{"formula": "PbMgS2", "sg": "Pmmn", "case": "(010) face, film thickness 11.4 Å", "xc": "PBE", "ionization potential [eV]": 4.66}
{"formula": "CdI2-type HfS2", "case": "free-standing 2D crystal, layer count 2", "xc": "r2SCAN", "ionization potential [eV]": 6.64}